Simulation summary

Q: What does vdW-DF3-opt2 give for a vanadium atom occupying a W lattice site (next to 8 W) in Ta₄W₅ in I4/mmm, No. 139 (substituted fraction x = 1/15) (remark: doubtful: it includes the strain energy of another functional's geometry)?
A: The ΔE_sub is 0.2 eV.

Task: estimate the r²SCAN result for a neutral Mg-on-Sn antisite in Mg2Rh4SnGe in P4/mmm (32-atom cell).
Answer: average nearest-neighbor outward relaxation at the defect site -0.006 angstrom and greatest distance moved by any host atom 0.045 angstrom

Task: estimate the GGA-PBEsol result for AgCu₂Al₂ in P4/mbm, No. 127.
Answer: electronic density of states near the Fermi level (within about 0.4 eV) 0.270 states/eV per atom

Task: estimate the LDA result for BN in Fmm2, No. 42.
Answer: calculated bandgap 3.2 eV
When BN (phase not stated) is measured, the band gap is 6.4 eV (300 K, indirect).

Q: What does GAM give for Sb substituting for As (8-fold site) in Ca6As3O2 in Fmmm (1 in 9)?
A: The electronic density of states near the Fermi level (within about 0.4 eV) is 0.535 states/eV per atom.

Task: estimate the r2SCAN+rVV10 result for WMoCr in P3m1, No. 156.
Answer: electronic density of states near the Fermi level (within about 0.4 eV) 0.531 states/eV per atom

Q: What does MS-PBEl give for the (110) face of CdBiS₂Cl in C2/m, No. 12 (11.3 Å thick layer)?
A: The CBM depth below vacuum is 3.7 eV.

Task: estimate the vdW-DF3-opt2 result for Y₅ScIn₂N₂ in I4/mmm, No. 139.
Answer: electronic density of states near the Fermi level (within about 0.4 eV) 0.429 states/eV per atom

Task: estimate the HSE result for YAlO₃ in Pmc2₁, No. 26.
Answer: ΔHf -3.4 eV atom⁻¹
In the lab, YAlO3 (perovskite, Pnma) shows a formation enthalpy of -1813.4 kJ/mol (298 K).

Task: estimate the GGA-PBEsol result for the (110) surface of Ir2Ni5Ga in Fmmm (4.2 Å film).
Answer: magnetization M 0.3 μB/atom

Q: What does r²SCAN give for the point defect Li_{Zn} in Zr₅ZnSb₃ in P6₃/mcm, No. 193 (substituted fraction x = 1/4)?
A: The lattice constant a is 8.637 angstrom, the c lattice constant is 5.850 angstrom, the average nearest-neighbor distance at the 8-coordinate dopant site is 2.815 angstrom and the change in cell volume per atom is -0.025 %.

Q: What does GGA-PBEsol give for the point defect Au_{Ge} in α-PbO2-type GeO₂ (substituted fraction x = 1/16)?
A: The ΔE_sub is 6.6 eV.